Calculated properties

near-interface V_O, amorphous Al$_{2}$O$_{3}$ on 1L MoS$_{2}$ (z = 5.3 Å into a-Al$_{2}$O$_{3}$ (z = 0 at interface 2), bonding neighbors: 3 Al) was studied in r2SCAN+rVV10 (remark: one site in one model; one charge is only metastable; the same calculation in HSE06 missed its lab check), where its ε(+1/0) − E$_{VBM}$ (monolayer MoS$_{2}$) equals 1.85 eV.
Within r2SCAN+rVV10, S at the O site near the interface of a-HfO$_{2}$ on ML MoS$_{2}$ (z = 6.0 Å into a-HfO$_{2}$ (z = 0 at interface 1), bonding neighbors: 3 Hf) (remark: one site in one model; the same calculation in HSE06 missed its lab check) is found to have an ε(+2/0) − E$_{VBM}$ (monolayer MoS$_{2}$) of 0.65 eV.
Within TASK, an S vacancy with added F near the interface of h-BN on monolayer MoS$_{2}$ (located in the single layer of MoS$_{2}$, 1.5 Å off interface #1) (remark: one site in one model; includes a wider rearrangement of the stack; the same calculation in HSE06 missed its lab check) is found to have an ε(+1/0) − E$_{VBM}$ (monolayer MoS$_{2}$) of 1.09 eV.
H_i near the a-SiO$_{2}$/1L-MoS$_{2}$ interface (at a depth of 0.4 Å inside the single-layer MoS$_{2}$ measured from interface 1, with 1 O bond(s) in the +1 charge state and 1 S bond(s) in the -1 charge state) was studied in HSE06+D3(BJ) (remark: one site in one model; includes a wider rearrangement of the stack; its depth differs with its charge; this method missed its lab check), where its ε(+1/0) − E$_{VBM}$ (monolayer MoS$_{2}$) equals 1.75 eV, its (+1/0) defect level below E$_{C}$ of 1L MoS$_{2}$ equals 0.37 eV, its +1/0 CTL referenced to the VBM of amorphous SiO$_{2}$ equals 4.45 eV and its (+1/0) charge transition level below the CBM of amorphous SiO$_{2}$ equals 3.02 eV.